First-principles data

Q: What does TASK give for SrMnO3 in P63/mmc?
A: The total magnetic moment per atom is 0.60 μB/atom.

Task: estimate the TPSS result for WGeSi in I4mm.
Answer: density of states N(E) averaged over approximately EF ± 0.4 eV 0.200 states/eV per atom

Task: estimate the PBE+D3(BJ) result for an isolated sheet of HfSe2 (parallel-stacked bilayer, Se on top of Se).
Answer: unit-cell edge length a 3.724 Å, ⟨dNN⟩ 2.669 Å, thickness t measured between outermost atomic centres 9.863 Å and interlayer separation d (center to center) 6.696 Å

Q: What does WC give for millerite-type NiSe?
A: The calculated bandgap is 0.00 eV.

Task: estimate the DFT (PBEsol) result for NiZnSb in F-43m.
Answer: formation enthalpy -0.25 eV atom⁻¹

Q: What does revPBE+D3(BJ) give for an isolated sheet of InS (180°-twisted bilayer, S-on-S stacking)?
A: The IP is 6.12 eV.

Task: estimate the PET-OMat-S (machine-learned potential) result for HfTiCN in C2/m (1/1 SL).
Answer: cell volume per atom 11.1 Å³/atom

Q: What does DFT (PBE) give for HfScN2 in P4/nmm (2/2 SL)?
A: The elastic Debye temperature θD is 626.9 K.